{"compound": "wurtzite-stannite CdCu2SiSe4", "method": "DFT-HSE06", "lattice constant a [Å]": 8.044, "lattice constant b [Å]": 6.865, "lattice constant c [Å]": 6.597, "density [g/cm³]": 5.319, "mean distance to the nearest neighbour [Å]": 2.370, "shortest distance from Si to its first shell of neighbours [Å]": 2.289}